Computed values

an O vacancy near the interface of SiO2 on 4H-SiC(1-100) (5.5 Å into the amorphous SiO2 from interface 1, at a site bonded to 2 Si) was studied in TASK (remark: one site in one model; a metastable level in HSE06; the same calculation in HSE06 missed its lab check), where its transition level above valence band of 4H-SiC (+2/+1) equals 0.44 eV and its transition level above valence band of 4H-SiC (+1/0) equals 0.22 eV.